Task: estimate the GGA-PBEsol result for the band of the rock of SiH3 bonded to Ge (2 modes per cell) at the reacting site after the step Si2H6(g) → SiH3* + SiH3* (at the two atoms of one dimer (bare Si and bare Ge)) on Si(001)-(2×1):H surface (termination intact outside the sites involved) (supercell cross-section 2.4 nm²) (remark: not checked against measurements; the product may have lower forms).
Answer: per-cell infrared absorption intensity for light polarized normal to the surface 0.0 km/mol

Q: What does GGA-PBEsol give for the band of the bend of CH bonded to two C and Ru (mixed with the C-C stretch of CH bonded to two C and Ru; wag of CH2 bonded to two C; the 2nd highest in wavenumber of 5 such; one mode per cell) at the reacting site after the step O-H* + Ru(EtCp)(dmpd) → O-Ru(EtCp)* + Hdmpd (dmpd = 2,4-dimethylpentadienyl) on α-cristobalite SiO₂(101) with a single-silanol density of 4.9 nm⁻² (supercell cross-section 1.6 nm²) (remark: not checked against measurements; the product may have lower forms)?
A: The per-cell infrared absorption intensity for light polarized normal to the surface is 3.6 km/mol.